DFT results

With RPBE, we obtain for the (001) surface of Cs2Ag2PdTe3 (P21/m) (remark: on (001), next to Ag, Cs and Te) a RPBE activation energy for O2 dissociation from the gas phase of 0.30 eV, a dissociation barrier of adsorbed O2 (RPBE) of 0.67 eV and a RPBE energy of the O2 dissociation transition state relative to the gas-phase molecule and clean surface of 0.30 eV.